Computed values

- tetragonal Sr7Sb3N2 (space group I4/mmm): r2SCAN+rVV10 orbital-resolved DOS at EF for Sr 4d (eV⁻¹ per Sr atom) 0.11, orbital-resolved DOS at EF for Sb 5s (eV⁻¹ per Sb atom) 0.002, orbital-resolved DOS at EF for Sb 5p (eV⁻¹ per Sb atom) 0.43, orbital-resolved DOS at EF for N 2p (eV⁻¹ per N atom) 1.06
- tetragonal CsLi2TeI (space group I4mm): r2SCAN+rVV10 shifted to the HSE06 gap lowest photon energy with direct absorption coefficient α_dir ≥ 1 μm⁻¹ 3.93 eV, calculated absorption edge offset above Eg 0.30 eV, lowest photon energy with direct absorption coefficient α_dir ≥ 10 μm⁻¹ 4.56 eV, direct optical absorption coefficient α at λ = 589 nm 0.00 per μm, theoretical maximum power conversion efficiency of a 0.5 μm thick solar cell from direct absorption 0.2 %